4H-SiC (space group P63mc), nearest-neighbor P_C–Cl_C pair, 4H structure, charge state -1, defect point group C1 by r2SCAN meta-GGA → mean distance from P to 4 Si neighbours (for the defect's P) 2.120 Å, net spin moment 1 μB